## lithium lanthanum titanium sulfide (Li2La2Ti3S10) (I4/mmm, #139), under an applied pressure of 4 GPa
PBEsol results
remark: doubtful
density of states within about 0.4 eV of the Fermi level: 0.131 states/eV per atom

## niobium(IV) telluride, 2D sheet
PBE results
lowest optical phonon at the zone centre (negative if imaginary): 90.41 cm⁻¹

## CsCl-type RuSi (Pm-3m)
LDA results
density of states within about 0.2 eV of the Fermi level: 0.116 states/eV per atom

## Sr2ZrSnO6 (I4/m)
MACE-MPA-0+D3(BJ) (machine-learned potential) results
energy relative to the Pmm2 structure: -60.58 meV/atom

## tantalum tungsten carbide (TaWC2) (Pmm2, #25)
revTPSS results
formation energy: -0.27 eV/atom

## sulvanite-type copper tantalum selenide, +1.6% [111] uniaxial strain
r2SCAN results
volume: 22.9 Å³/atom

## scandium gallium nitride (ScGaN2) (P-4m2, #115)
GLLB-SC results
mean electron effective mass: 0.31 m_e

## sodium cadmium iodide (Na6CdI8) (Fm-3m, #225)
PBE+D3 results
shear modulus (Hill average): 9.12 GPa
Young's modulus (Hill average): 22.88 GPa
elastic constant C11: 33.67 GPa
elastic constant C12: 6.48 GPa
elastic constant C44: 6.94 GPa

## hafnium chromium nitride (Hf2CrN3) (P-3m1, #164)
SevenNet-l3i5 (machine-learned potential) results
formation energy: -1.33 eV/atom

## rubidium cadmium hafnium selenide (Rb2CdHfSe4) (P-6m2, #187)
SCAN results
density of states within about 0.2 eV of the Fermi level: 0.513 states/eV per atom

## BaSrTi2O6 (I4mm), +2.4% biaxial strain in the (001) plane
r2SCAN results
mean electron effective mass: 0.66 m_e

## MgZn2O3 (Cm), -1.2% biaxial strain in the (100) plane
SevenNet-0 (machine-learned potential) results
volume: 12.2 Å³/atom